| crystal | space group | theory | lowest optical phonon at the zone centre (negative if imaginary) [cm⁻¹] |
|---|---|---|---|
| orthorhombic YBO2Se | Cmc2_1 | DFT (PBEsol) | 74.85 |
| tetragonal BaMg2AgZn | I4mm | DFT (PBEsol) | 84.37 |